DFT results

crystal & case & functional & ¹¹B quadrupolar coupling constant C_Q [MHz] & integrated spin magnetization in the atom's Voronoi volume [electrons] & atomic s spin population ρ_s (PAW sphere) [electrons] & p-orbital spin population in the atom's PAW sphere [electrons] \\
\hline
zinc-blende boron nitride & vacancy-Si pair (Va(N)–Si(B)), charge -1, spin 1/2, about C1 symmetry, nucleus: B with 4 N at 1.54 to 1.57 Å, 2.48 Å from the atom with the most spin & DFT-HSE06 & -0.14 & 0.014 & 0.003 & 0.009 \\